Computed values

Within HSE06, a (100) slab of CaCs₂Cl₂I₂ (space group I4/mmm) (5.4 Å film) is found to have a mean NN distance of 3.046 angstrom, a height difference between the highest and lowest nuclei in the film of 2.999 angstrom and a minimum interatomic distance of 2.634 angstrom.

Within HSE06, a (110) slab of ZrO₂ (space group C2/m) (9.0 Å film) is found to have a mean NN distance of 1.999 angstrom, a height difference between the highest and lowest nuclei in the film of 7.608 angstrom and a minimum interatomic distance of 1.946 angstrom.

A (110) slab of Ru₄CrTi₃ (space group P4/mmm) (8.6 Å film) was studied in r2SCAN, where its mean NN distance equals 2.567 angstrom, its height difference between the highest and lowest nuclei in the film equals 6.535 angstrom and its minimum interatomic distance equals 2.477 angstrom.

Within r2SCAN, the (100) surface of CaAg3In (space group I4mm) (10.3 Å film) is found to have a mean NN distance of 2.830 angstrom, a height difference between the highest and lowest nuclei in the film of 8.650 angstrom and a minimum interatomic distance of 2.668 angstrom.

A (001) slab of InTa₄ (space group I4/m) (6.9 Å film) was studied in r2SCAN, where its mean NN distance equals 2.709 angstrom, its height difference between the highest and lowest nuclei in the film equals 5.550 angstrom and its minimum interatomic distance equals 2.632 angstrom.

Within HSE06+D3, a 2D form of PtSn₃S₈ (space group P2/m) (2 layers) is found to have a mean NN distance of 2.476 angstrom, a thickness excluding van der Waals radii of 8.946 angstrom and an average interlayer distance d of 5.982 angstrom.

A (010) slab of Bi₃SbSe₆ (space group P2₁/m) (8.2 Å film) was studied in PBEsol, where its mean NN distance equals 2.681 angstrom, its height difference between the highest and lowest nuclei in the film equals 6.640 angstrom and its minimum interatomic distance equals 2.611 angstrom.

A (110) slab of AuMoZr₂ (space group P4/mmm) (9.6 Å film) was studied in r2SCAN, where its mean NN distance equals 2.791 angstrom, its height difference between the highest and lowest nuclei in the film equals 7.122 angstrom and its minimum interatomic distance equals 2.719 angstrom.

Within r2SCAN, a (110) slab of Cu₂PdTi₂ (space group P4/nmm) (9.0 Å film) is found to have a mean NN distance of 2.540 angstrom, a height difference between the highest and lowest nuclei in the film of 6.876 angstrom and a minimum interatomic distance of 2.503 angstrom.

Within r²SCAN+D3(BJ), a 2D form of VMo₃Se₇Te (space group Cm) (2 layers) is found to have a mean NN distance of 2.512 angstrom, a thickness excluding van der Waals radii of 9.967 angstrom and an average interlayer distance d of 6.454 angstrom.

Within r2SCAN, a (100) slab of CoV₇ (space group I4/mmm) (6.2 Å film) is found to have a mean NN distance of 2.475 angstrom, a height difference between the highest and lowest nuclei in the film of 4.118 angstrom and a minimum interatomic distance of 2.373 angstrom.

The (110) surface of Ni2AgCu5 (space group Pmm2) (6.2 Å film) was studied in r2SCAN, where its mean NN distance equals 2.486 angstrom, its height difference between the highest and lowest nuclei in the film equals 4.577 angstrom and its minimum interatomic distance equals 2.434 angstrom.

Within r2SCAN, a (110) slab of Ga₄Rh₅Ti (space group P4/mmm) (8.3 Å film) is found to have a mean NN distance of 2.558 angstrom, a height difference between the highest and lowest nuclei in the film of 6.787 angstrom and a minimum interatomic distance of 2.499 angstrom.

Within r2SCAN, a (010) slab of CuGe₂As₃ (space group Cc) (17.8 Å film) is found to have a mean NN distance of 2.367 angstrom, a height difference between the highest and lowest nuclei in the film of 16.21 angstrom and a minimum interatomic distance of 2.320 angstrom.

Within r2SCAN, a (100) slab of Ir₂CaSiGe (space group I4mm) (6.2 Å film) is found to have a mean NN distance of 2.517 angstrom, a height difference between the highest and lowest nuclei in the film of 4.555 angstrom and a minimum interatomic distance of 2.308 angstrom.

Within r2SCAN, a (110) slab of Al₂Ag₅ (space group I4/mmm) (6.5 Å film) is found to have a mean NN distance of 2.712 angstrom, a height difference between the highest and lowest nuclei in the film of 4.441 angstrom and a minimum interatomic distance of 2.678 angstrom.